First-principles data

Compound & Space group & Method & Result \\
\hline
Pd$_{7}$AgGa$_{2}$ intermetallic & I4/mmm & r2SCAN & plasma frequency 4.66 eV; rms Fermi velocity 5.84 ×10⁵ m/s; resistivity times mean free path 15.3 ×10⁻¹⁶ Ω m²; lowest plasma frequency 4.15 eV; highest plasma frequency 4.90 eV; resistivity times mean free path along best axis 14.0 ×10⁻¹⁶ Ω m² \\
Cu$_{3}$Au$_{6}$Ga$_{2}$ intermetallic & P-1 & r2SCAN & plasma frequency 6.71 eV; rms Fermi velocity 9.98 ×10⁵ m/s; resistivity times mean free path 11.3 ×10⁻¹⁶ Ω m²; lowest plasma frequency 5.97 eV; highest plasma frequency 7.16 eV; resistivity times mean free path along best axis 10.0 ×10⁻¹⁶ Ω m² \\
Ca3Pt7Ga2 & R-3m & r2SCAN & plasma frequency 2.97 eV; rms Fermi velocity 4.22 ×10⁵ m/s; resistivity times mean free path 25.1 ×10⁻¹⁶ Ω m²; lowest plasma frequency 2.75 eV; highest plasma frequency 3.37 eV; resistivity times mean free path along best axis 19.6 ×10⁻¹⁶ Ω m² \\
chromium sulfide Cr$_{5}$S$_{4}$ & I4/m & r2SCAN & plasma frequency 1.78 eV; rms Fermi velocity 1.80 ×10⁵ m/s; resistivity times mean free path 34.1 ×10⁻¹⁶ Ω m²; lowest plasma frequency 1.28 eV; highest plasma frequency 2.49 eV; resistivity times mean free path along best axis 23.0 ×10⁻¹⁶ Ω m² \\
ScTi2Ru3 & P4/mmm & r2SCAN & plasma frequency 5.32 eV; rms Fermi velocity 7.27 ×10⁵ m/s; resistivity times mean free path 13.3 ×10⁻¹⁶ Ω m²; lowest plasma frequency 5.07 eV; highest plasma frequency 5.45 eV; resistivity times mean free path along best axis 12.7 ×10⁻¹⁶ Ω m² \\
NbPd$_{4}$Pt$_{4}$ intermetallic & I4/mmm & r2SCAN & plasma frequency 4.95 eV; rms Fermi velocity 3.84 ×10⁵ m/s; resistivity times mean free path 9.18 ×10⁻¹⁶ Ω m²; lowest plasma frequency 4.41 eV; highest plasma frequency 5.20 eV; resistivity times mean free path along best axis 8.66 ×10⁻¹⁶ Ω m² \\
Sr$_{2}$Ca$_{8}$Mg intermetallic & C2/m & r2SCAN & plasma frequency 2.40 eV; rms Fermi velocity 3.42 ×10⁵ m/s; resistivity times mean free path 32.3 ×10⁻¹⁶ Ω m²; lowest plasma frequency 2.18 eV; highest plasma frequency 2.54 eV; resistivity times mean free path along best axis 29.8 ×10⁻¹⁶ Ω m² \\
PdPt6Ge & Fmmm & r2SCAN & plasma frequency 4.36 eV; rms Fermi velocity 3.02 ×10⁵ m/s; resistivity times mean free path 9.09 ×10⁻¹⁶ Ω m²; lowest plasma frequency 3.68 eV; highest plasma frequency 5.24 eV; resistivity times mean free path along best axis 6.68 ×10⁻¹⁶ Ω m² \\
cobalt arsenide Co$_{2}$As & Fm-3m & r2SCAN & plasma frequency 5.43 eV; rms Fermi velocity 5.29 ×10⁵ m/s; resistivity times mean free path 8.92 ×10⁻¹⁶ Ω m² \\
Zr2Ti3S2 & C2/m & r2SCAN & plasma frequency 2.72 eV; rms Fermi velocity 2.91 ×10⁵ m/s; resistivity times mean free path 20.8 ×10⁻¹⁶ Ω m²; lowest plasma frequency 2.38 eV; highest plasma frequency 3.21 eV; resistivity times mean free path along best axis 15.3 ×10⁻¹⁶ Ω m² \\
Ba$_{2}$In$_{3}$Bi$_{2}$ intermetallic & C2/m & r2SCAN+rVV10 & plasma frequency 2.99 eV; rms Fermi velocity 5.76 ×10⁵ m/s; resistivity times mean free path 33.7 ×10⁻¹⁶ Ω m²; lowest plasma frequency 2.09 eV; highest plasma frequency 3.69 eV; resistivity times mean free path along best axis 22.8 ×10⁻¹⁶ Ω m² \\
CrMn$_{5}$Ru$_{2}$ intermetallic & C2 & r2SCAN & plasma frequency 2.39 eV; rms Fermi velocity 2.29 ×10⁵ m/s; resistivity times mean free path 21.9 ×10⁻¹⁶ Ω m²; lowest plasma frequency 1.98 eV; highest plasma frequency 2.74 eV; resistivity times mean free path along best axis 17.1 ×10⁻¹⁶ Ω m² \\
ytterbium rhodium oxide YbRhO$_{3}$ & Cmcm & r2SCAN & plasma frequency 0.43 eV; rms Fermi velocity 0.45 ×10⁵ m/s; resistivity times mean free path 150 ×10⁻¹⁶ Ω m²; lowest plasma frequency 0.15 eV; highest plasma frequency 0.59 eV; resistivity times mean free path along best axis 93.0 ×10⁻¹⁶ Ω m² \\
NbMnPd$_{6}$ intermetallic & P4/mmm & r2SCAN & plasma frequency 3.44 eV; rms Fermi velocity 5.27 ×10⁵ m/s; resistivity times mean free path 24.9 ×10⁻¹⁶ Ω m²; lowest plasma frequency 2.15 eV; highest plasma frequency 3.93 eV; resistivity times mean free path along best axis 19.4 ×10⁻¹⁶ Ω m² \\
strontium calcium copper antimonide SrCaCuSb$_{2}$ & Cmc2$_{1}$ & r2SCAN+rVV10 & plasma frequency 2.42 eV; rms Fermi velocity 3.38 ×10⁵ m/s; resistivity times mean free path 30.5 ×10⁻¹⁶ Ω m²; lowest plasma frequency 1.63 eV; highest plasma frequency 3.05 eV; resistivity times mean free path along best axis 20.7 ×10⁻¹⁶ Ω m² \\
Ca4Cu2Zn3 & C2/m & r2SCAN & plasma frequency 3.87 eV; rms Fermi velocity 5.19 ×10⁵ m/s; resistivity times mean free path 18.9 ×10⁻¹⁶ Ω m²; lowest plasma frequency 3.11 eV; highest plasma frequency 4.39 eV; resistivity times mean free path along best axis 15.7 ×10⁻¹⁶ Ω m² \\